First-principles data

PBEsol+DMFT run on MnGe4 (No. 229) finished: largest local d moment surviving at long times in the paramagnet = 1.868 μ_B, instantaneous d-shell moment (maximum over sites) = 2.514 μ_B
PBEsol+DMFT run on ZrTiFeAl3 (No. 160) finished: largest local d moment surviving at long times in the paramagnet = 1.096 μ_B, instantaneous d-shell moment (maximum over sites) = 2.017 μ_B, quasiparticle mass enhancement = 1.612
PBEsol+DMFT run on Ti2SSe3 (No. 6) finished: largest local d moment surviving at long times in the paramagnet = 0.069 μ_B, instantaneous d-shell moment (maximum over sites) = 1.463 μ_B, quasiparticle mass enhancement = 1.099
PBEsol+DMFT run on Co7Ga (No. 225) finished: largest local d moment surviving at long times in the paramagnet = 0.785 μ_B, instantaneous d-shell moment (maximum over sites) = 1.653 μ_B, quasiparticle mass enhancement = 2.244
PBEsol+DMFT run on AlB2-type TiB2 (P6/mmm) finished: largest local d moment surviving at long times in the paramagnet = 0.000 μ_B, instantaneous d-shell moment (maximum over sites) = 1.552 μ_B, quasiparticle mass enhancement = 1.085
PBEsol+DMFT run on L11 CuNi (R-3m) finished: largest local d moment surviving at long times in the paramagnet = 0.254 μ_B, instantaneous d-shell moment (maximum over sites) = 1.005 μ_B, quasiparticle mass enhancement = 2.017
PBEsol+DMFT run on Ti2MoAl5 (No. 139) finished: largest local d moment surviving at long times in the paramagnet = 0.436 μ_B, instantaneous d-shell moment (maximum over sites) = 1.773 μ_B, quasiparticle mass enhancement = 1.295
PBEsol+DMFT run on VIr2Zn (No. 123), (001) biaxial strain, ε = -2% finished: largest local d moment surviving at long times in the paramagnet = 0.257 μ_B, instantaneous d-shell moment (maximum over sites) = 1.800 μ_B, quasiparticle mass enhancement = 1.168
PBEsol+DMFT run on AuPd (No. 59) finished: largest local d moment surviving at long times in the paramagnet = 0.041 μ_B, instantaneous d-shell moment (maximum over sites) = 0.642 μ_B, quasiparticle mass enhancement = 1.066
PBEsol+DMFT run on Ti3Ga (No. 223) finished: largest local d moment surviving at long times in the paramagnet = 0.248 μ_B, instantaneous d-shell moment (maximum over sites) = 1.665 μ_B, quasiparticle mass enhancement = 1.286
PBEsol+DMFT run on La2RhZnC (No. 123) finished: largest local d moment surviving at long times in the paramagnet = 0.054 μ_B, instantaneous d-shell moment (maximum over sites) = 1.274 μ_B, quasiparticle mass enhancement = 1.025
PBEsol+DMFT run on HfTi2Ir9 (P-3m1) finished: largest local d moment surviving at long times in the paramagnet = 0.044 μ_B, instantaneous d-shell moment (maximum over sites) = 1.562 μ_B, quasiparticle mass enhancement = 1.010
PBEsol+DMFT run on wolframite-type nickel(II) molybdate, (001) in-plane biaxial strain of -3%, no out-of-plane cell relaxation (remark: not the ground state) finished: largest local d moment surviving at long times in the paramagnet = 1.796 μ_B, instantaneous d-shell moment (maximum over sites) = 1.860 μ_B
PBEsol+DMFT run on RhCu (No. 38) finished: largest local d moment surviving at long times in the paramagnet = 0.239 μ_B, instantaneous d-shell moment (maximum over sites) = 1.258 μ_B, quasiparticle mass enhancement = 1.242
PBEsol+DMFT run on Hf2NbCN (R3m) finished: largest local d moment surviving at long times in the paramagnet = 0.095 μ_B, instantaneous d-shell moment (maximum over sites) = 1.693 μ_B, quasiparticle mass enhancement = 1.057
PBEsol+DMFT run on FeRhSi2 (P4/mmm) finished: largest local d moment surviving at long times in the paramagnet = 0.789 μ_B, instantaneous d-shell moment (maximum over sites) = 1.761 μ_B, quasiparticle mass enhancement = 2.038
PBEsol+DMFT run on NiAg8 (No. 139) finished: largest local d moment surviving at long times in the paramagnet = 0.437 μ_B, instantaneous d-shell moment (maximum over sites) = 0.985 μ_B, quasiparticle mass enhancement = 1.676
PBEsol+DMFT run on SnVSe2Te2 (No. 156) finished: largest local d moment surviving at long times in the paramagnet = 0.772 μ_B, instantaneous d-shell moment (maximum over sites) = 1.993 μ_B, quasiparticle mass enhancement = 1.570
PBEsol+DMFT run on HfNbSnC (No. 164) finished: largest local d moment surviving at long times in the paramagnet = 0.082 μ_B, instantaneous d-shell moment (maximum over sites) = 1.699 μ_B, quasiparticle mass enhancement = 1.041
PBEsol+DMFT run on Ti2AlO (No. 194) finished: largest local d moment surviving at long times in the paramagnet = 0.161 μ_B, instantaneous d-shell moment (maximum over sites) = 1.604 μ_B, quasiparticle mass enhancement = 1.249
PBEsol+DMFT run on TaNbCo2Ge2 (No. 115) finished: largest local d moment surviving at long times in the paramagnet = 0.037 μ_B, instantaneous d-shell moment (maximum over sites) = 1.716 μ_B
PBEsol+DMFT run on TiTaZn2 (No. 123) finished: largest local d moment surviving at long times in the paramagnet = 0.494 μ_B, instantaneous d-shell moment (maximum over sites) = 1.758 μ_B, quasiparticle mass enhancement = 1.431
PBEsol+DMFT run on Sc4Ti2MgZnN2 (No. 139) finished: largest local d moment surviving at long times in the paramagnet = 0.210 μ_B, instantaneous d-shell moment (maximum over sites) = 1.633 μ_B, quasiparticle mass enhancement = 1.160
PBEsol+DMFT run on TiTa2W3 (No. 123) finished: largest local d moment surviving at long times in the paramagnet = 0.136 μ_B, instantaneous d-shell moment (maximum over sites) = 1.592 μ_B, quasiparticle mass enhancement = 1.030
PBEsol+DMFT run on ScPdCoIn (No. 216) finished: largest local d moment surviving at long times in the paramagnet = 0.894 μ_B, instantaneous d-shell moment (maximum over sites) = 1.591 μ_B, quasiparticle mass enhancement = 2.556
PBEsol+DMFT run on CoPd5 (No. 189) finished: largest local d moment surviving at long times in the paramagnet = 1.949 μ_B, instantaneous d-shell moment (maximum over sites) = 2.073 μ_B, quasiparticle mass enhancement = 2.453
PBEsol+DMFT run on MoZn3Ga3 (R-3m) finished: largest local d moment surviving at long times in the paramagnet = 0.122 μ_B, instantaneous d-shell moment (maximum over sites) = 1.731 μ_B, quasiparticle mass enhancement = 1.059
PBEsol+DMFT run on TiSn (No. 194) finished: largest local d moment surviving at long times in the paramagnet = 0.128 μ_B, instantaneous d-shell moment (maximum over sites) = 1.601 μ_B, quasiparticle mass enhancement = 1.190
PBEsol+DMFT run on TiIr2In (No. 123) finished: largest local d moment surviving at long times in the paramagnet = 0.132 μ_B, instantaneous d-shell moment (maximum over sites) = 1.534 μ_B, quasiparticle mass enhancement = 1.083
PBEsol+DMFT run on SnFe3Ge2 (P6/mmm), -1.5% uniaxial strain along [11-20], other dimensions held finished: largest local d moment surviving at long times in the paramagnet = 1.234 μ_B, instantaneous d-shell moment (maximum over sites) = 2.025 μ_B, quasiparticle mass enhancement = 2.890
PBEsol+DMFT run on VRhSn (No. 216) finished: largest local d moment surviving at long times in the paramagnet = 0.116 μ_B, instantaneous d-shell moment (maximum over sites) = 1.993 μ_B
PBEsol+DMFT run on D03 Fe3Ga (Fm-3m), at 4 GPa finished: largest local d moment surviving at long times in the paramagnet = 2.322 μ_B, instantaneous d-shell moment (maximum over sites) = 2.609 μ_B